First-principles data

cobalt oxide CoO (Fm-3m); r²SCAN+U; formation energy -1.23 eV per atom [lab value: CoO (cubic, Fm-3m): formation enthalpy -237.9 kJ/mol (298.15 K)]
Sn3O5Te (P2/m); r²SCAN+rVV10; volume 15.6 Å³ per atom